intermetallic La3Yb (Pm-3m, cubic) | anisotropic Eliashberg theory in PBEsol | superconducting temperature by anisotropic Eliashberg theory 4.3 K
Ti3Re3BeSi2 (titanium rhenium beryllium silicide) (P-62m, hexagonal) | anisotropic Eliashberg theory in PBEsol | superconducting temperature by anisotropic Eliashberg theory 1.9 K
Li2LaSb (Fm-3m) | anisotropic Eliashberg theory in PBEsol | superconducting temperature by anisotropic Eliashberg theory 0.5 K
intermetallic Li2Cu3Be (R-3m, rhombohedral) | anisotropic Eliashberg theory in PBEsol | superconducting temperature by anisotropic Eliashberg theory 0.0 K
MoGaGe (molybdenum gallium germanide) (I4mm, tetragonal) | anisotropic Eliashberg theory in PBEsol | superconducting temperature by anisotropic Eliashberg theory 1.3 K
Ac2Cu2Se (R-3m) | anisotropic Eliashberg theory in PBEsol | superconducting temperature by anisotropic Eliashberg theory 0.2 K
intermetallic TiNbRu2 (Fm-3m, cubic) | anisotropic Eliashberg theory in PBEsol | superconducting temperature by anisotropic Eliashberg theory 18.7 K
Nb3Si2 (niobium silicide) (P4/mbm, tetragonal) | anisotropic Eliashberg theory in PBEsol | superconducting temperature by anisotropic Eliashberg theory 5.4 K
HfZr2N3 (hafnium zirconium nitride) (R-3m, rhombohedral) | anisotropic Eliashberg theory in PBEsol | superconducting temperature by anisotropic Eliashberg theory 3.3 K
SrRhN (strontium rhodium nitride) (P42/mmc, tetragonal) | anisotropic Eliashberg theory in PBEsol | superconducting temperature by anisotropic Eliashberg theory 0.0 K
LaIrP (lanthanum iridium phosphide) (I41md, tetragonal) | anisotropic Eliashberg theory in PBEsol | superconducting temperature by anisotropic Eliashberg theory 6.0 K [experiment: superconducting temperature = 5.3 K]
intermetallic LaCu2 (P6/mmm, hexagonal) | anisotropic Eliashberg theory in PBEsol | superconducting temperature by anisotropic Eliashberg theory 0.2 K